Simulation summary

Q: What does r2SCAN give for a (110) slab of V2TcOs (Fm-3m)?
A: The surface energy σ is 3.06 J m-2.

Q: What does r2SCAN give for a (121) slab of Mo2RuB2 (Pnnm)?
A: The surface energy σ is 3.08 J m-2.

Task: estimate the r2SCAN result for a (210) slab of YIrSi (P2_13).
Answer: surface energy σ 1.71 J m-2

Task: estimate the r2SCAN result for a (10-10) slab of Zr2AlC MAX phase (P6_3/mmc).
Answer: surface energy σ 1.72 J m-2